Computed values

## U₄Os₇Be₆ (Im3̄m, #229)
r2SCAN results
E_f: -0.16 eV per atom

## MoCl₃ (molybdenum trichloride) (Pmmn, #59)
r2SCAN+rVV10 results
E_f: -1.22 eV per atom
experiment: MoCl3 (phase not stated): formation enthalpy -392.9 kJ/mol (298 K)

## Pb₂VTcO₆ (P4/mbm, #127)
r2SCAN+U results
E_f: -1.80 eV per atom

## NaMgBO₃ (C2/c, #15)
HSE06 results
E_f: -2.49 eV per atom

## YAu₂Zn (Fm3̄m, #225)
r2SCAN results
E_f: -0.66 eV per atom

## V₃Re₃Si₂B (P6̄2m, #189)
r2SCAN results
E_f: -0.56 eV per atom

## KScPt2 (R-3m)
r2SCAN results
E_f: -0.54 eV per atom

## EuCr₂Si₂ (I4/mmm, #139)
r2SCAN results
E_f: -0.39 eV per atom

## Li₄Mg₂AlSi (R3̄m, #166)
HSE06 results
E_f: -0.17 eV per atom

## CsYHgS₃ (Cmcm, #63)
r2SCAN+rVV10 results
E_f: -1.53 eV per atom

## Rb₂TlLu(PO₄)₂ (P3̄m1, #164)
r2SCAN results
E_f: -2.62 eV per atom

## ReCoSi (Imma, #74)
r2SCAN results
E_f: -0.26 eV per atom

## SrW₂P₂ (I4/mmm, #139)
PBE results
E_f: -0.46 eV per atom

## LuCu₃BeS₄ (Pc, #7)
HSE06 results
E_f: -0.97 eV per atom

## Cs₅Co₂O₇ (Cmce, #64)
HSE06 results
E_f: -1.19 eV per atom

## GeAsH (P2₁3, #198)
r2SCAN+rVV10 results
E_f: 0.06 eV per atom

## LuTaO4 (I41/amd)
r2SCAN results
E_f: -3.36 eV per atom

## FeV₃O₆ (R3, #146)
r2SCAN+U results
E_f: -2.32 eV per atom

## Li₃Ac₃P₄ (R3̄m, #166)
r2SCAN+rVV10 results
E_f: -1.37 eV per atom

## SrFeOSe (P6₃mc, #186)
r2SCAN+rVV10 results
E_f: -1.82 eV per atom

## Cs₂Co₂O₅ (Pmma, #51)
r2SCAN+U results
E_f: -1.23 eV per atom

## TiNb₂O₃ (P4/mmm, #123)
r2SCAN results
E_f: -2.41 eV per atom

## Rb₂ScBr₃Cl₂ (Fmm2, #42)
PBE results
E_f: -1.90 eV per atom

## Gd₂AuGe (Amm2, #38)
r2SCAN results
E_f: -0.90 eV per atom